Simulation summary

Q: What does DFT (PBE) give for double perovskite OsYBa2O6?
A: The mean atomic volume is 14.9 Å3/atom.

Q: What does r2SCAN meta-GGA give for SnLuGe (Cmcm)?
A: The mean atomic volume is 22.4 Å3/atom.

Q: What does r2SCAN meta-GGA give for TlZnLiSb2 (Fmm2)?
A: The mean atomic volume is 26.7 Å3/atom.

Q: What does r2SCAN+U give for Mo3Ni2K8O16 (P-1)?
A: The mean atomic volume is 17.8 Å3/atom.

Q: What does r2SCAN meta-GGA give for Li2CoO3 (C2/m)?
A: The mean atomic volume is 7.9 Å3/atom.

Task: estimate the r2SCAN meta-GGA result for monoclinic lanthanum nickel manganite.
Answer: mean atomic volume 11.6 Å3/atom

Q: What does r2SCAN meta-GGA give for PaScF8 (P-42c)?
A: The mean atomic volume is 11.9 Å3/atom.

Q: What does r2SCAN+rVV10 give for Cu4MnTe2 (R-3m)?
A: The mean atomic volume is 17.8 Å3/atom.